{"formula": "PtCo(001)", "sg": "Pmma", "case": "13.7 Å film", "xc": "AM05", "total magnetic moment per atom [μB/atom]": 1.17}
{"formula": "Zn5S4Se", "sg": "Imm2", "xc": "PET-MAD-S 1.6 (machine-learned potential)", "bulk modulus B0 [GPa]": 72}
{"formula": "Ti2ZrSi3O12", "sg": "P1", "xc": "SCAN", "remark": "doubtful: it includes the strain energy of another functional's geometry", "ΔH_mix relative to TiSiO4 (P2) and ZrSiO4 (P2) [meV/atom]": 0.374}
{"formula": "In5AlP3As3", "sg": "Cm", "xc": "PW91", "remark": "doubtful: the gap is so narrow that the bands may be inverted", "electron effective mass m* [m0]": 0.03}
{"formula": "Bi2Sb2SeSTe4", "sg": "Cm", "case": "sheet, 1 layer", "xc": "PBE0@PBE", "remark": "doubtful", "electron affinity χ [eV]": 4.29}
{"formula": "CuYAsP", "sg": "P4/nmm", "xc": "GGA-PBEsol", "formation energy per atom [eV atom⁻¹]": -0.96}
{"formula": "L12 Al3Li(111)", "case": "4.6 Å film", "xc": "GGA-PBEsol", "mean distance to the closest neighbouring atom [Å]": 2.813, "vertical distance between the film's topmost and bottommost nuclei [Å]": 3.024, "shortest interatomic distance d_min [Å]": 2.799}
{"formula": "SnSi2Ge3(11-20)", "sg": "P3m1", "case": "4.1 Å film, hydrogen-capped", "xc": "GGA-PBEsol", "ionization potential (IP) [eV]": 4.96}
{"formula": "Ga4AlB3N8", "sg": "Pmm2", "case": "Si substituting for Ga (site 2 of 3), 1 in 8", "xc": "GGA-PBE", "unit cell dimension a [Å]": 2.914, "lattice parameter b [Å]": 5.925, "cell length c [Å]": 8.463, "doped-site bond distance d_avg, averaged over the 4 nearest neighbours [Å]": 1.759, "volume change per atom [%]": -1.182}
{"formula": "NaKRb2S6", "sg": "Cm", "xc": "revTPSS", "remark": "doubtful: the cell and its end members may not have kept one structure", "ΔH_mix relative to RbKS3 (Cmc21) and RbNaS3 (Cmc21) [meV/atom]": 13.31}
{"formula": "Zn2SSe", "sg": "P-4m2", "xc": "GGA-PBEsol", "unit cell dimension a [Å]": 3.888, "cell length c [Å]": 5.497}
{"formula": "MgGeSi2O6", "sg": "R3", "case": "sheet, 1 layer", "xc": "MS2", "remark": "doubtful", "ionization potential (IP) [eV]": 4.50}
{"formula": "hcp metallic silver(0001)", "case": "12.1 Å film", "xc": "PBE+SOC", "electron work function [eV]": 4.33, "experiment": "Ag (phase not stated): work function = 4.26 eV (relatively uncertain, photoemission)"}
{"formula": "TaTlS3(010)", "sg": "Pnma", "case": "5.2 Å film", "xc": "rev-vdW-DF2", "ionization potential (IP) [eV]": 6.32}
{"formula": "BaPtP", "sg": "P213", "case": "neutral P vacancy, 24-atom cell", "xc": "LDA", "average displacement of first-nearest-neighbor atoms away from the defect site [Å]": 0.345, "maximum host-atom displacement [Å]": 0.350}
{"formula": "PbSi5C6", "sg": "P3m1", "case": "neutral Cu interstitial defect, 36-atom cell", "xc": "GGA-PBEsol", "maximum host-atom displacement [Å]": 0.239}
{"formula": "AlGa2N3", "sg": "Imm2", "case": "(100) surface, 7.9 Å film", "xc": "r²SCAN", "surface energy γ [J m⁻²]": 2.20}
{"formula": "CuMgO2", "sg": "P21/m", "case": "N atom occupying an O lattice site (site 4 of 4), 12.5% N", "xc": "r²SCAN", "unit cell dimension a [Å]": 7.493, "lattice parameter b [Å]": 2.872, "cell length c [Å]": 7.485, "doped-site bond distance d_avg, averaged over the 6 nearest neighbours [Å]": 2.125, "volume change per atom [%]": 1.021}
{"formula": "GaAlNP", "sg": "P3m1", "case": "(11-20) surface, 7.0 Å film", "xc": "GGA-PBEsol", "theoretical Eg (direct) [eV]": 1.209}
{"formula": "2H-zinc(II) sulfide(10-10)", "case": "6.5 Å film", "xc": "LDA", "surface energy γ [J m⁻²]": 0.58}
{"formula": "Ge2SiC3(010)", "sg": "Cm", "case": "9.6 Å film", "xc": "GGA-PBE", "theoretical Eg (direct) [eV]": 0.386}
{"formula": "CuPtO2(110)", "sg": "Pmna", "case": "4.9 Å film", "xc": "GGA-PBE", "electron work function [eV]": 5.08}
{"formula": "Al6C3SeS2", "case": "(10-10) film, about 10 Å thick ({11-20} on the underlying hexagonal axes), with In for the outermost Al", "xc": "SCAN", "ionization potential (IP) [eV]": 4.68}
{"formula": "Cd3ZnS2Se2", "sg": "P3m1", "xc": "HSE06@PBE", "theoretical width of the largest electronic gap close to EF [eV]": 1.522, "theoretical gap between the highest occupied and lowest unoccupied levels [eV]": 1.522}
{"formula": "CrTaN2", "sg": "P3m1", "xc": "GGA-PBEsol", "V/N [A^3/atom]": 11.4}
{"formula": "Zr2TaNbN4", "sg": "Pmm2", "case": "Ti substituting for Nb, 1 in 4", "xc": "GGA-PBEsol", "density of states within about 0.4 eV of the Fermi energy [states/eV per atom]": 0.355}
{"formula": "In5PAs2Sb2(11-20)", "sg": "R3m", "case": "4.5 Å film", "xc": "LDA", "electron affinity χ [eV]": 3.92}
{"formula": "Ni5Pd", "case": "(100) film, about 8 Å thick ({110} on the underlying cubic axes), with Pt for the outermost Ni", "xc": "GGA-PBEsol", "density of states within about 0.2 eV of the Fermi energy [states/eV per atom]": 1.502, "spin polarization around the Fermi energy [%]": -54.77, "maximum spin magnetic moment on a single atom [μ_B]": 0.802}
{"formula": "RuIrCo3", "sg": "I4mm", "case": "(110) surface, 3.7 Å film", "xc": "GGA-PBEsol", "electron work function [eV]": 5.06}
{"formula": "NiPtK4H4(110)", "sg": "P4/mmm", "case": "8.5 Å film", "xc": "GGA-PBEsol", "theoretical Eg (direct) [eV]": 0.283}
{"formula": "thallium lead triiodide (TlPbI3)", "sg": "Cmcm", "case": "Se atom occupying an I lattice site (site 1 of 2), 8.33% Se", "xc": "GGA-PBE", "remark": "doubtful", "total magnetization of the cell [μ_B]": 0.001, "maximum spin magnetic moment on a single atom [μ_B]": 0.000}
{"formula": "tungsten dioxydifluoride (WO2F2)", "sg": "Cmcm", "case": "sheet, 1 layer", "xc": "rev-vdW-DF2", "mean distance to the closest neighbouring atom [Å]": 1.822, "vertical distance between the top and bottom atoms [Å]": 3.687, "unit cell dimension a [Å]": 5.470, "lattice parameter b [Å]": 5.479}